DFT results

orthorhombic Bi2PbCa4O2 [Pmm2, No. 25] by AM05 (remark: doubtful) => hole eff. mass (directional harmonic avg.) 0.150 m_e
K3TeO4F [P-43m] by GGA-PBEsol (remark: doubtful) => hole eff. mass (directional harmonic avg.) 4.615 m_e
orthorhombic POI3 [Pmn21, No. 31] by rev-vdW-DF2 => hole eff. mass (directional harmonic avg.) 0.984 m_e
orthorhombic BiAgF4 [Pmn21, No. 31] by r²SCAN (remark: doubtful) => hole eff. mass (directional harmonic avg.) 5.531 m_e
cubic Pb2HfMgO6 [F-43m, No. 216] by GAM (remark: doubtful) => hole eff. mass (directional harmonic avg.) 1.791 m_e
rhombohedral YGe3O6H3 [R3m, No. 160] by mBJ => hole eff. mass (directional harmonic avg.) 3.114 m_e
triclinic Si3Ge5O16 [P1, No. 1], at 6 GPa by r²SCAN (remark: doubtful) => hole eff. mass (directional harmonic avg.) 3.918 m_e
tetragonal LaGeO2Br [I4mm, No. 107] by GGA-PBEsol => hole eff. mass (directional harmonic avg.) 1.250 m_e